Simulation summary

hybrid DFT (HSE06) run on alpha-quartz SiO2, fluorine–phosphorus complex (F_O–P_Si), charge -1, spin 1/2, about C1 symmetry, nucleus: O with 2 Si at 1.60 to 1.67 Å, 3.69 Å from the atom with the most spin (remark: this charge is never the stable one) finished: isotropic ¹⁷O hyperfine coupling a = -23.1 MHz, axial ¹⁷O hyperfine coupling b (A∥ = a + 2b) = -5.02 MHz, quadrupole coupling eQVzz/h of ¹⁷O = -4.83 MHz, field-gradient asymmetry η = 0.58, net spin on the atom (in its Voronoi cell) = 0.034 electrons, net s spin on the atom (in its PAW sphere) = 0.003 electrons
r2SCAN on HSE06 geometries run on hafnon (HfSiO4), nitrogen atom occupying an oxygen lattice site, charge +3, spin 1, about C1 symmetry, nucleus: O with 1 N at 1.29 Å, 1 Si at 1.77 Å and 1 Hf at 2.68 Å, 1.29 Å from the atom with the most spin (remark: this charge is never the stable one; a lower, rearranged state exists; in a test radical the isotropic part was over 25% off the all-electron value) finished: isotropic ¹⁷O hyperfine coupling a = -27.3 MHz, axial ¹⁷O hyperfine coupling b (A∥ = a + 2b) = 13.6 MHz
hybrid DFT (HSE06) run on monoclinic HfO2 (P21/c), tungsten at an interstitial site, charge +1, spin 1/2, about C1 symmetry, nucleus: O with 3 Hf at 2.03 to 2.12 Å, 2.93 Å from the atom with the most spin finished: isotropic ¹⁷O hyperfine coupling a = -21.1 MHz, axial ¹⁷O hyperfine coupling b (A∥ = a + 2b) = -4.02 MHz, quadrupole coupling eQVzz/h of ¹⁷O = 0.95 MHz, field-gradient asymmetry η = 0.77, net spin on the atom (in its Voronoi cell) = 0.038 electrons, net s spin on the atom (in its PAW sphere) = 0.002 electrons
r2SCAN on HSE06 geometries run on α-Al2O3 (R-3c), iron atom occupying an aluminum lattice site, charge -2, spin 3/2, about C3 symmetry, nucleus: O with 3 Al at 1.77 to 1.87 Å and 1 Fe at 2.02 Å, 2.02 Å from the atom with the most spin, mean of 3 alike (remark: in a test radical the isotropic part was over 25% off the all-electron value) finished: isotropic ¹⁷O hyperfine coupling a = -7.58 MHz, axial ¹⁷O hyperfine coupling b (A∥ = a + 2b) = -1.61 MHz
hybrid DFT (HSE06) run on sinoite (Si2N2O), fluorine–vacancy complex (F_O–V_N), charge -1, spin 1/2, about C1 symmetry, nucleus: O with 2 Si at 1.63 to 1.64 Å, 4.39 Å from the atom with the most spin finished: isotropic ¹⁷O hyperfine coupling a = -20.4 MHz, axial ¹⁷O hyperfine coupling b (A∥ = a + 2b) = -1.16 MHz, quadrupole coupling eQVzz/h of ¹⁷O = -5.67 MHz, field-gradient asymmetry η = 0.01, net spin on the atom (in its Voronoi cell) = 0.009 electrons, net s spin on the atom (in its PAW sphere) = 0.002 electrons
r2SCAN on HSE06 geometries run on ZnO, platinum atom occupying a zinc lattice site, charge +2, spin 1, about C3v symmetry, nucleus: O with 1 Pt at 2.03 Å and 3 Zn at 2.05 Å, 2.03 Å from the atom with the most spin (remark: the ground state is unsure; in a test radical the isotropic part was over 25% off the all-electron value) finished: isotropic ¹⁷O hyperfine coupling a = -3.05 MHz, axial ¹⁷O hyperfine coupling b (A∥ = a + 2b) = 1.52 MHz
PBEsol on HSE06 geometries run on monoclinic ZrO2, carbon at an interstitial site, charge +1, spin 1/2, about C1 symmetry, nucleus: O with 1 C at 1.40 Å and 3 Zr at 2.18 to 2.35 Å, 1.4 Å from the atom with the most spin (remark: this charge is never the stable one) finished: isotropic ¹⁷O hyperfine coupling a = -5.33 MHz, axial ¹⁷O hyperfine coupling b (A∥ = a + 2b) = -13.9 MHz, quadrupole coupling eQVzz/h of ¹⁷O = -6.17 MHz, net spin on the atom (in its Voronoi cell) = 0.090 electrons
r2SCAN on HSE06 geometries run on β-Ga2O3 (C2/m), oxygen–oxygen complex (O_i–O_i), charge -1, spin 1/2, about Ci symmetry, nucleus: O with 3 Ga at 1.84 to 1.96 Å, 2.52 Å from the atom with the most spin, mean of 2 alike (remark: this charge is never the stable one; in a test radical the isotropic part was over 25% off the all-electron value) finished: isotropic ¹⁷O hyperfine coupling a = -10.2 MHz, axial ¹⁷O hyperfine coupling b (A∥ = a + 2b) = -3.76 MHz
hybrid DFT (HSE06) run on InGaZnO4 (P2/m), tin–vacancy complex (Sn_In–V_Ga), Ga and Zn ordered in rows, charge -1, spin 1/2, on the In site with 6 O at a mean 2.19 Å, about C1 symmetry, nucleus: O with 2 Ga at 1.90 to 1.91 Å and 1 Zn at 1.99 Å, 2.59 Å from the atom with the most spin finished: isotropic ¹⁷O hyperfine coupling a = -7.02 MHz, axial ¹⁷O hyperfine coupling b (A∥ = a + 2b) = -6.69 MHz, quadrupole coupling eQVzz/h of ¹⁷O = 4.89 MHz, field-gradient asymmetry η = 0.63, net spin on the atom (in its Voronoi cell) = 0.034 electrons, net s spin on the atom (in its PAW sphere) = 0.001 electrons
r2SCAN on HSE06 geometries run on bixbyite In2O3 (Ia-3), Mg on In's site next to a vacancy of In, charge 0, spin 1, on the In site with 6 O at a mean 2.18 Å and the In site with 6 O at a mean 2.19 Å, about C1 symmetry, nucleus: O with 3 In at 2.07 to 2.15 Å, 2.82 Å from the atom with the most spin (remark: in a test radical the isotropic part was over 25% off the all-electron value) finished: isotropic ¹⁷O hyperfine coupling a = -5.03 MHz, axial ¹⁷O hyperfine coupling b (A∥ = a + 2b) = -4.60 MHz